Computed values

Within r2SCAN+rVV10, Mo(CO)₆ adsorbed on Si₀.₅Ge₀.₅(100) with OH on the Si and H on the Ge of each dimer, on alternate sides of the row (coverage 0.82 per nm², intact) (remark: one random arrangement of the alloy) is found to have a shortest hydrogen bond (O-H···O, from the surface's H to the acceptor) of 2.24 Å.